Calculated properties

zinc- and hafnium-codoped wurtzite AlN, with 4.17% and 4.17% of cation sites occupied, respectively, stress-free, one quasi-random Al44Zn2Hf2N48 cell, lowest unconstrained path found for polarization reversal in 48 formula units
functional: HSE06 on r²SCAN+rVV10 geometries
calculated band gap (at the transition state): 4.4 eV

wz-GaN with a cation-site Lu concentration of 8.33%, (0001) film at +1% biaxial strain, one quasi-random Ga44Lu4N48 cell, uniform polarization reversal through the layered hexagonal structure
functional: HSE06 on r²SCAN+rVV10 geometries
calculated band gap (at the transition state): 2.9 eV